Simulation summary

According to GGA-PBE, cubic Mn (Im-3m) (remark: not the ground state) has a bulk modulus of 238 GPa. In the lab, Mn (α, I-43m) shows a bulk modulus of 120 GPa.
According to PET-OMat-S (machine-learned potential), KAgCl2 (P4/mmm) has a bulk modulus of 25 GPa.
At the PET-OMAD-S (machine-learned potential) level, tetragonal ZrVC2 (P4/mmm) shows a bulk modulus of 253 GPa.
At the MACE-MPA-0 (machine-learned potential) level, monoclinic InAg7O4 (C2/m) shows a bulk modulus of 41 GPa.
According to PET-OMat-S (machine-learned potential), trigonal TiSiC2 (P3m1) (P3m1 order with 38% unlike pairs) has a bulk modulus of 176 GPa.
According to SevenNet-0 (machine-learned potential), tetragonal CoNi2Ge6 (I4/mmm) has a bulk modulus of 104 GPa.
According to MACE-MPA-0 (machine-learned potential), rhombohedral In2GaAlS6 (R3) has a bulk modulus of 80 GPa.
According to GGA-PBEsol, tetragonal Cd2SSe (P-4m2) has a bulk modulus of 62 GPa.
At the PET-OMat-S (machine-learned potential) level, rhombohedral Ag6SiWO8 (R3) shows a bulk modulus of 48 GPa.
According to rigid-ion Morse (force field), triclinic Sn2GeSiO8 (P1) has a bulk modulus of 211 GPa.
According to PET-MAD-S 1.6 (machine-learned potential), D022 TaAl3 has a bulk modulus of 131 GPa.
According to SevenNet-l3i5 (machine-learned potential), rhombohedral Mn2Ni4CdSi (R-3m) has a bulk modulus of 112 GPa.
According to SevenNet-l3i5 (machine-learned potential), rhombohedral Zn2PbGeO6 (R3) has a bulk modulus of 160 GPa.
At the MACE-MPA-0 (machine-learned potential) level, cubic MgZnAl4O8 (F-43m) shows a bulk modulus of 192 GPa.
According to GGA-PBEsol, ZrRuN2 (P4/mmm) (on the lattice of ZrCrN2) has a bulk modulus of 319 GPa.
According to PBE+D3(BJ), InGaSb2 (P3m1) has a bulk modulus of 44 GPa.